Simulation summary

HSE predicts that an In substitutional on Ni in BaNi2As2O8 (space group R-3) (site fraction 1/8) (remark: doubtful: the moment doesn't fit the electron count, so bands are partly filled on this k-mesh) has a calculated widest gap near the Fermi level of 4.215 eV, a calculated gap between filled and empty levels of 0.000 eV, a net spin moment of the cell of 13.25 μB and a largest spin moment on one atom of 1.751 μB.